formula & symmetry & case & method & carbon-13 contact hyperfine coupling [MHz] & dipolar ¹³C hyperfine coupling constant T (A∥ = a_iso + 2T) [MHz] & spin density integrated over the atom's Voronoi cell [electrons] \\
\hline
3C-silicon carbide & F-43m & Ag_Si, 3C polytype, charge -2, spin 1/2, about C3v symmetry, nucleus: C with 4 Si at 1.87 to 1.90 Å, 6.4 Å from the atom with the most spin, mean of 3 alike & DD-PBE0 on HSE06 geometries & 9.01 & 1.38 & 0.013 \\